Calculated properties

- rhombohedral MgAl (space group #166), +0.5% uniaxial strain along [1-100]: GGA-PBEsol lattice constant a 3.046 Å, lattice constant c 14.38 Å, density 2.218 g/cm³, mean distance to the nearest neighbour 2.970 Å, shortest distance from Mg to its first shell of neighbours 2.970 Å, longest distance from Mg to its first shell of neighbours 3.046 Å
- orthorhombic Na$_2$NiF$_4$ (space group #55): PBE+U lattice constant a 5.614 Å, lattice constant b 9.744 Å, lattice constant c 3.164 Å
- Pt3Se4Te2 (space group P-3m1), +1.5% biaxial strain in the (0001) plane: PBE+D3(BJ) lattice constant a 3.933 Å, lattice constant c 14.40 Å, density 9.949 g/cm³, mean distance to the nearest neighbour 2.596 Å, shortest distance from Pt to its first shell of neighbours 2.565 Å, longest distance from Pt to its first shell of neighbours 2.646 Å
- tetragonal ZnSc$_2$SiO$_6$ (space group #87), at 4 GPa: LDA lattice constant a 5.072 Å, lattice constant c 7.126 Å, density 5.061 g/cm³, mean distance to the nearest neighbour 1.828 Å, shortest distance from O to its first shell of neighbours 1.691 Å, longest distance from O to its first shell of neighbours 1.872 Å
- CoMnO3 (space group R-3): GGA-PBEsol (remark: not the ground state) lattice constant a 4.850 Å, lattice constant c 13.71 Å, density 5.772 g/cm³, mean distance to the nearest neighbour 1.906 Å, shortest distance from Mn to its first shell of neighbours 1.889 Å, longest distance from Mn to its first shell of neighbours 1.930 Å [expt.: a = 4.933, c = 13.71 Å (ilmenite, 298 K)]
- 3C-SiC (space group #216), +2% biaxial strain in the (111) plane: GGA-PBEsol lattice constant a 4.412 Å, density 3.103 g/cm³, mean distance to the nearest neighbour 1.891 Å, shortest distance from C to its first shell of neighbours 1.891 Å, longest distance from C to its first shell of neighbours 1.917 Å, strain normal to the (111) plane -0.410 % [expt.: unstrained SiC (F-43m): density 3.18 g/cm³ (whiskers, mostly beta); unstrained SiC (β, F-43m): a = 4.358 Å]
- hexagonal LiZnSb (space group #186), +1.2% uniaxial strain along [010]: LDA lattice constant a 4.362 Å, lattice constant c 6.994 Å, density 5.642 g/cm³, mean distance to the nearest neighbour 2.671 Å, shortest distance from Sb to its first shell of neighbours 2.634 Å, longest distance from Sb to its first shell of neighbours 3.221 Å [expt.: unstrained LiZnSb (GaGeLi type, P63mc): a = 4.431, c = 7.157 Å (diffractometer), density 5.222 g/cm³]
- hexagonal Co$_4$MgPb (space group #187), at 10 GPa: GGA-PBEsol lattice constant a 4.203 Å, lattice constant c 4.948 Å, density 10.25 g/cm³, mean distance to the nearest neighbour 2.393 Å, mean distance from the Co site to its first shell of neighbours 2.649 Å